With one-shot HSE06 on r2SCAN+rVV10 orbitals and geometries, we obtain for a free-standing HfO2 slab (parent phase: tetragonal P42/nmc, orientation: (001), cation layers: 6) (indexed with a = 3.6 Å, b = 3.6 Å, c = 5.2 Å, coverage of 3 H2O per 25 Å² on each surface) (remark: not checked against measurements; the film left that phase as it relaxed, and what it became depends on the search) a surface excess energy per unit area relative to the parent crystal and gaseous H2O at 0 K, averaged over both sides of -0.663 J m-2 and a relative energy ΔE taking the bulk m-phase (P21/c) and isolated H2O at 0 K as zero of -19.9 meV per cation.